Computed values

amorphous Al2O3 on β-Ga2O3(-201), Ga atom (bonded to 5 O at 1.90 to 2.04 Å; 2.2 Å from the defect's centre; 2.3 Å into the β-Ga2O3 from the interface) at an O vacancy (charge +2; 0.8 Å into the β-Ga2O3 from the interface) in a stack
functional: PBEsol ΔSCF on HSE06 geometries
remark: atoms' shifts narrowly missed their lab check; one small model of the interface; the glass has partly ordered; includes a wider rearrangement of the stack
Ga 2p XPS binding-energy shift relative to the mean peak position in defect-free β-Ga2O3: 0.79 eV
initial-state part of the Ga 2p shift (relative to the mean line inside the β-Ga2O3 without the defect): 0.83 eV
final-state (screening) part of the Ga 2p shift (relative to the mean line inside the β-Ga2O3 without the defect): -0.04 eV

monoclinic ZrO2 (space group #14), Ga-for-Zr substitution paired with a F interstitial, charge 0, on the O site with 3 Zr at 2.05 to 2.16 Å, atom: Ga with 5 O at 1.91 to 2.34 Å, part of the defect
functional: HSE06 ΔSCF on r2SCAN geometries
remark: such values missed their lab check, which had only other elements
Ga 2p BE shift referenced to the gallium-on-zirconium defect with charge -1: 0.36 eV

amorphous 2:3:1 indium-gallium-zinc oxide, Ga atom (neighbours O at 1.82, 1.82, 1.85 and 1.88 Å; nearest metal Zn at 2.95 Å; 2.29 Å from the defect) at interstitial H (charge +1; as a hydroxyl; nearest metals Ga at 2.3 Å, Ga at 2.5 Å, Ga at 2.5 Å, Ga at 2.9 Å and Zn at 3.0 Å)
functional: r2SCAN ΔSCF
remark: not checked against measurements; a learned potential made the glass; includes a lasting rearrangement of the glass; without the cell's charged background, about 0.2 eV higher per unit of positive charge
Ga 2p BE shift vs. mean Ga BE of the defect-free film: 0.57 eV

amorphous Ga2O3, Ga atom (with a share of the trapped electrons; neighbours O at 1.90, 1.93 and 1.96 Å; nearest metal Ga at 2.43 Å; 1.86 Å from the defect) at an O vacancy holding one H (charge -1; as H on metal; the missing O was bonded to 3 Ga; nearest metals Ga at 1.9 Å, Ga at 1.9 Å, Ga at 2.0 Å, Ga at 2.6 Å and Ga at 3.2 Å)
functional: HSE06 ΔSCF on r2SCAN geometries
remark: not checked against measurements; a learned potential made the glass; metals trap two of the electrons; without the cell's charged background, about 0.2 eV higher per unit of positive charge
Ga 2p BE shift vs. mean Ga BE of the defect-free film: -0.48 eV